crystal	space group	case	functional	remark	result
dissociative ionization of gaseous CH2FCN to CH2F⁺ + CN + 2e⁻ by electron impact	-	parent molecule: fluoroacetonitrile	CCSD(T)//ωB97X-D3(BJ)	-	thermochemical onset at 0 K 13.91 eV
BPSG (Si28B6P4O75 model, Si:B:P = 14:3:2)	-	reaction Si-O + HF → Si-F + H-O of one molecule with one Si-O bond, transition state for attack on a representative 1.61 Å Si–O bond, attacked Si coordinated by 4 O, leaving O by 2 Si at 150° to that bond	r2SCAN+rVV10	the glass is a bond-switching model	imaginary vibrational frequency with the remaining glass atoms frozen 347 cm^-1; distance of the departing oxygen atom from the attacked silicon atom 1.77 Å; distance between the attacked Si and the F of the molecule 1.93 Å; distance of the transferred hydrogen atom from the molecule's fluorine atom 1.30 Å; distance between the leaving O and the transferred H 1.10 Å
additional Na atom in organosilicate glass (SiCOH) containing one CH3 group for every three Si	-	charge state 0, averaged over the lowest-energy site in each cell	PBEsol on r2SCAN geometries	not checked against measurements; the glass is a bond-switching model	E_sol vs. bulk Na 0.86 eV; solution energy (atomic Na reference) -0.29 eV
monoclinic (P21/c) ZrO2 with Y on 6.25% of the cation sites and Nb on 6.25% of the cation sites	-	clamped to the polar phase's (001) plane at +2% biaxial strain, in its own lowest orientation, one quasi-random Zr28Y2Nb2O64 cell	DFT (PBEsol)	not checked against measurements	average clamped static dielectric constant 21.3; low-frequency clamped dielectric constant normal to the film, long and twofold axes in-plane 24.3; ⟨ε_∞⟩ 5.33; lowest principal low-frequency permittivity at constant strain, electronic plus ionic 17.6; ε_2^S (static, ε_1^S ≤ ε_2^S ≤ ε_3^S, principal values) 21.7; largest principal low-frequency dielectric constant, clamped (fixed strain) 24.4
gas-phase reaction WF6 → WF5 + F	-	-	ωB97M-V//PBE0-D3(BJ)	-	Δ_rH(298 K) 477.9 kJ/mol
alpha-tin monoxide	-	Ar at an interstitial site	hybrid DFT (HSE06)	-	d_NN(Ar–Sn) at q = 0 2.72 Å
Si(100)-(2×1), with one H on each dimer atom	-	(1,3-cyclohexadiene)(p-cymene)ruthenium adsorbed, 1.18 nm² cell	transition-state theory on r2SCAN+rVV10	not checked against measurements; crowded by its periodic images	activation energy of non-dissociative desorption at 250 °C (Arrhenius) 0.65 eV; log10(A_des / s⁻¹) for molecular desorption at 250 °C 18.3; log10 of the rate coefficient for molecular desorption in s⁻¹ at 150 °C 10.5; log10 of the rate coefficient for molecular desorption in s⁻¹ at 250 °C 12.0; log10 of the rate coefficient for molecular desorption in s⁻¹ at 350 °C 13.0
Mo(C6H6)2 on amorphous SiO2 (4.1 F per nm²)	-	molecular adsorption, coverage 0.69 nm⁻²	HSE06-D3//r2SCAN+rVV10	not checked against measurements; one small patch, and a learned potential made the glass; the surface is metastable, as it has a lower form	E_ad (negative values indicate attraction to the surface) -0.73 eV
aqueous HF + H3PO4 etch step that breaks the Si-O bond of the SiO2 model cluster Si(OSiH3)(OH)2-OSiH3	-	microsolvated by 3 additional H2O, c(preassociated etchant) = 1 mol/L, associative path	PBE0-D3(BJ)/SMD//B3LYP-D4	this method missed its lab check; in ωB97M-V/SMD it lies below a neighboring minimum, so is no barrier from that side	Gibbs free energy of the second transition state (H transfer) relative to the separated reactants at 25 °C 40.4 kJ/mol
gaseous SnMe2F2⁻	-	doublet, anion of: difluorodimethyltin	ωB97X-D3(BJ)	-	zero-point energy 2.009 eV
Mo–CH2CHCH2 bond cleavage in adsorbed Mo(CH2CHCH2), giving Mo* + CH2CHCH2*, on Mo(110)	-	-	harmonic transition-state theory on rev-vdW-DF2	this method missed its lab check on barriers	log10 k_fwd (s⁻¹) at 200 °C 6.8; log10 k_fwd (s⁻¹) at 300 °C 7.8; log10 k_fwd (s⁻¹) at 400 °C 8.5; common logarithm of the rate constant of the back reaction in s⁻¹ per site, at 300 °C and unit coverages 6.6
aqueous conversion of [WO(C3H4O3)(OH)2(H2O)] (distorted octahedral, singlet, ligand bound by 1 alcohol O and 1 carboxyl O) to [WO(C3H4O3)(OH)2] (square pyramidal, singlet, ligand bound by 1 alcohol O and 1 carboxyl O)	-	balanced by liquid water; ligand, in any protonation state: L-lactate	PBE0-D3(BJ)/SMD//B3LYP-D4 with no outer waters	not checked against measurements	standard Gibbs energy difference (products − reactants) at 25 °C 7.8 kJ/mol
flat, uncovered (010) face of CaSi in the CrB structure, ending in a layer of Ca atoms	-	termination whose next layer down is (Si) at a depth of 0.75 Å, minimal surface unit cell	r2SCAN + Boltzmann transport	this method missed its lab check on pure metals	1 - p (0 for a specular surface) 0.023; one surface's contribution to (ρ − ρ_0)d in a thick film, averaged over all current directions 0.73 μΩ cm nm; excess resistivity × film thickness per surface, thick-film limit, for current flow along [001] 0.97 μΩ cm nm; excess resistivity × film thickness per surface, thick-film limit, for current flow along [100] 0.48 μΩ cm nm; degree of diffuse electron scattering 1 - p without relaxation (0 when purely specular) 0.025; thickness-normalised excess resistivity Δρ·d for one surface of a thick film, 100% diffuse scattering 31.55 μΩ cm nm
a C dangling bond (backed by three Si) near the interface of SiO2 on 4H-SiC(11-20)	-	0.8 Å into the 4H-SiC from interface 1, total charge 0, reaction: C• + H2 → C-H + H	HSE06 + transition-state theory with a kT/h prefactor	one path at one site in one model; this method missed its lab check	log10 of the ZPE-corrected forward rate constant in s⁻¹ at 125 °C 10.2; log10 of the ZPE-corrected forward rate constant in s⁻¹ at 400 °C 11.5; log10 of the reverse-reaction rate per second with zero-point vibrational energy correction, 125 °C 7.8; log10 of the reverse-reaction rate per second with zero-point vibrational energy correction, 400 °C 10.1
H-passivated Si(001)-(2×1) with +3.0% biaxial in-plane strain	-	neutral Ge atom on Si's site, periodic surface cell, 2.51 nm²	r2SCAN+rVV10	this method missed its lab check	segregation energy from the ninth to the sixth atomic layer, negative if favourable 0.00 eV
amorphous Al2O3 MIM capacitor with Mo(110) electrodes	-	O atom (bonded to 4 Al at 1.90 to 2.06 Å; 3.7 Å into the amorphous Al2O3 from the electrode's outer plane) in a stack	PBEsol ΔSCF on r2SCAN geometries	atoms' shifts narrowly missed their lab check; one small model of the interface; the stack has a lower, rebuilt form; the shift's zero is unsure by a few tenths of an eV	ΔE_B(O 1s) relative to the a-Al2O3 average taken 3–5.5 Å from the metal electrode 0.27 eV; initial-state shift of the oxygen 1s binding energy from its average in the amorphous Al2O3 at distances of 3 to 5.5 Å from the metal 0.55 eV; electronic relaxation contribution to the O 1s BE shift vs. the average over oxygen atoms 3 to 5.5 Å from the metal in amorphous Al2O3 -0.28 eV
the reaction SiF2* → SiF* + F* on Ni-terminated δ-Ni2Si(100) (axes b < a < c)	-	-	rev-vdW-DF2	-	stretched F-Si bond length in the TS geometry (bond breaking) 2.15 Å; abs(ν_imag) at the TS, rigid slab 179 cm^-1; q_Bader(ads) at the TS -0.25 e; ΔE_ZPE‡ for the forward reaction -0.03 eV
Ru(0001), with a quarter layer of O in hcp hollows (2×2)	-	C atom (bonded to H, C and N, and to Ru of the surface; one of 2 alike) of intact adsorbed 1,3-dimethylimidazol-2-ylidene, coverage 0.99 per nm²	PBEsol ΔSCF on r2SCAN+rVV10 geometries	its lab check passed, but had no case like this; a bond of the surface opens	binding energy of the C 1s photoemission line (zero at the Fermi level, calibrated using one measured line) 285.56 eV
FE KNbO3 (tetragonal, P4mm, (001) orientation) between the Co-terminated faces of two CoAl(001) electrodes shorted together	-	17 cation planes with KO outermost, CoAl (structure type CsCl) strained to the film's in-plane cell, sharp-interface monodomain model	HSE06 band edges on the r2SCAN+rVV10 line-up	this method missed its lab check; sensitive to spin; carriers spilled into the film in r2SCAN+rVV10, so barriers and fields reflect a pinned band edge, not the interface	electron injection barrier at the electrode from which the polarization points away 0.91 eV; n-type Schottky barrier with polarisation pointing towards the interface 0.14 eV; hole barrier height for polarization directed away from the interface 2.00 eV; Φ_p (P pointing toward the interface) 2.77 eV
single Rh-for-Mo substitution 3.1 Å under the terminating Si plane of tetragonal MoSi2(112)	-	-	rev-vdW-DF2	this method missed its lab check on pure metals	substitution energy of Rh for Mo relative to bulk Rh and bulk Mo 0.19 eV; segregation energy ΔE_seg referenced to a like site 5.0 Å beneath the surface (negative values favour this site) -0.27 eV
a-Al2O3 (7.2 OH/nm²)	-	1-hexene adsorbed, supercell area 1.11 nm², p_gas = 10 Pa	transition-state theory on r2SCAN+rVV10	not checked against measurements; one patch of a glass that a learned potential made; the slab has a lower form	log10 of the equilibrium fractional coverage by the intact molecule at 250 °C, ignoring reactions -6.4
hexagonal Zr4Al3	P6/mmm	Al on the Zr site, site symmetry -6m2, multiplicity 2	r2SCAN + dilute-defect thermodynamics with r2SCAN vibrations	not checked against measurements; uses lower magnetic states in which it wasn't relaxed	log₁₀ of the thermal-equilibrium defect concentration per lattice site at 400 °C at exact stoichiometry -11.0; log10 of the equilibrium defect concentration per lattice site at 400 °C with 0.2 at.% excess Al -2.8; log10 of the equilibrium defect concentration per lattice site at 400 °C with 0.2 at.% excess Zr -19.2
Ge (germanium)	-	P-vacancy pair (P_Ge–V_Ge), at the measured lattice, charge -3, atom: Ge with 5 Ge at 2.50 to 3.22 Å, 2.0 Å from the defect	r2SCAN ΔSCF	such values missed their lab check; one k-point can split like atoms by about 0.3 eV	Ge 2p core-level binding energy shift from the defect-free crystal -1.24 eV; initial-state Ge 2p binding-energy shift with respect to the pristine crystal -1.24 eV; screening contribution to the Ge 2p binding-energy shift with respect to the pristine crystal 0.00 eV
isolated system of one neutral silicon atom and one neutral manganese atom	-	head-on impact, CM-frame energies, lowest electronic state obtained	scalar-relativistic CCSD(T)	not checked against measurements	classical turning point at 1 eV 1.771 Å; classical turning point at 3 eV 1.636 Å; classical turning point at 10 eV 1.408 Å; classical turning point at 100 eV 0.899 Å; classical turning point at 300 eV 0.675 Å; classical turning point at 1000 eV 0.4465 Å